First-principles data

## monoclinic La1 O9 V3 in P2_1/m
PBE+U results
net magnetic moment μ: 0.0 μB per atom

## trigonal Mo1 Re1 S3 Se1 in P3m1
MS2 results
net magnetic moment μ: 0.1 μB per atom